{"compound": "tetragonal NbV5Sn2", "space_group": "P-4m2, #115", "method": "PET-OMat-S (machine-learned potential)", "bulk modulus B [GPa]": 142}
{"compound": "Cd3Hg2S4Se", "space_group": "R3m", "method": "DFT (PBEsol)", "bulk modulus B [GPa]": 59}
{"compound": "tetragonal TiTaCu2Ge4", "space_group": "P4mm, #99", "method": "PET-OMat-S (machine-learned potential)", "bulk modulus B [GPa]": 127}
{"compound": "tetragonal V5MoSi2", "space_group": "P-4m2, #115", "method": "DFT (PBEsol)", "bulk modulus B [GPa]": 220}
{"compound": "rhombohedral BaSb2B2O7", "space_group": "R32, #155", "method": "DFT (PBEsol)", "bulk modulus B [GPa]": 82}
{"compound": "tetragonal BeAgVO4", "space_group": "I-4, #82", "method": "DFT (PBEsol)", "bulk modulus B [GPa]": 79}
{"compound": "monoclinic ordered Cd1.5Zn0.5CuO3", "space_group": "C2, #5", "method": "MACE-MPA-0 (machine-learned potential)", "bulk modulus B [GPa]": 78}
{"compound": "orthorhombic AgGaSn", "space_group": "Fmmm, #69", "method": "PET-OMat-S (machine-learned potential)", "bulk modulus B [GPa]": 53}
{"compound": "SnZrSi2O7", "space_group": "C2", "method": "MACE-MPA-0 (machine-learned potential)", "bulk modulus B [GPa]": 116}
{"compound": "trigonal Nb6CN2", "space_group": "P312, #149", "method": "HSE12", "bulk modulus B [GPa]": 287}
{"compound": "HgSc2Se4", "space_group": "P-42m", "method": "PET-OMat-S (machine-learned potential)", "bulk modulus B [GPa]": 24}
{"compound": "rhombohedral V2CGa", "space_group": "R-3m, #166", "method": "DFT (PBEsol)", "bulk modulus B [GPa]": 183}
{"compound": "tetragonal Mg4PdAg", "space_group": "P4/mmm, #123", "method": "DFT (PBEsol)", "bulk modulus B [GPa]": 59}
{"compound": "orthorhombic TiTaMo2", "space_group": "Pmmm, #47", "method": "HSE06 hybrid DFT", "bulk modulus B [GPa]": 216}
{"compound": "tetragonal WPtAl", "space_group": "P4/nmm, #129", "method": "DFT (PBEsol)", "bulk modulus B [GPa]": 215}
{"compound": "triclinic La3YS8", "space_group": "P1, #1", "method": "r2SCAN meta-GGA", "bulk modulus B [GPa]": 67}
{"compound": "orthorhombic SrSnS2", "space_group": "Pmc2_1, #26", "method": "rVV10", "bulk modulus B [GPa]": 43}
{"compound": "BaSc2Mg", "space_group": "Fm-3m", "method": "PET-OMat-S (machine-learned potential)", "bulk modulus B [GPa]": 29}
{"compound": "AuSbTe", "space_group": "C2/c", "method": "PET-OMat-S (machine-learned potential)", "bulk modulus B [GPa]": 34}
{"compound": "Ta3Ru", "space_group": "Fm-3m", "method": "PET-OMAD-S (machine-learned potential)", "bulk modulus B [GPa]": 222}
{"compound": "tetragonal CdZrZn2", "space_group": "P4/mmm, #123", "method": "DFT (PBEsol)", "bulk modulus B [GPa]": 95}
{"compound": "orthorhombic Cs2PtS2", "space_group": "Immm, #71", "method": "PET-OMAD-S (machine-learned potential)", "bulk modulus B [GPa]": 36}
{"compound": "SrZnSbH", "space_group": "P3m1", "method": "DFT (PBEsol)", "bulk modulus B [GPa]": 48}
{"compound": "Pd3AgCu2", "space_group": "P-3m1", "method": "DFT (PBEsol)", "bulk modulus B [GPa]": 176}